Simulation summary

Q: What does r2SCAN give for AgZnInTe3 (space group Cm)?
A: The density is 5.77 g/cm³, the energy above competing phases is 15 meV/atom and the cohesive energy is 2.68 eV/atom.